First-principles data

With transition-state theory on RPBE//r2SCAN+rVV10, we obtain for the reaction O-SiH2(NHtBu)* + H2O → O-SiH2(OH)* + tBuNH2 (co-reactant's ligand exchange; following O-H* + SiH2(NHtBu)2 → O-SiH2(NHtBu)* + tBuNH2; the grafted Si is bonded to one O of the surface) on amorphous SiO<sub>2</sub> with 4.1 OH/nm² (surface cell area 1.45 nm²) (remark: r2SCAN+rVV10 missed its lab check on barriers; a higher saddle may lie on the way; one patch of a glass that a learned potential made) a log10 of the rate of crossing the barrier in s⁻¹ (from the gas at 1 Torr, per free site, 100 °C) of -0.2, a log10 of the rate of crossing the barrier in s⁻¹ (from the gas at 1 Torr, per free site, 200 °C) of 0.4, a log10 of the rate of crossing the barrier in s⁻¹ (from the gas at 1 Torr, per free site, 300 °C) of 0.9 and a log10 of the rate of crossing the barrier in s⁻¹ (from the gas at 1 Torr, per free site, 400 °C) of 1.2.

With transition-state theory on RPBE//r2SCAN+rVV10, we obtain for the etch step (*Ge)2(*GeH)SiH + HCl(g) → (*Ge)2SiHCl + *GeH2 (HCl breaking the Si-Ge dimer bond; Ge in place of three of the site's Si neighbours) on (2×1)-reconstructed Si(100) carrying one H on every dimer atom (surface unit cell of 1.18 nm²) (remark: r2SCAN+rVV10 missed its lab check on barriers) a log10 of the rate of crossing the barrier in s⁻¹ (from the gas at 1 Torr, per free site, 25 °C) of -23.0, a log10 of the rate of crossing the barrier in s⁻¹ (from the gas at 1 Torr, per free site, 250 °C) of -11.8 and a log10 of the rate of crossing the barrier in s⁻¹ (from the gas at 1 Torr, per free site, 600 °C) of -5.7.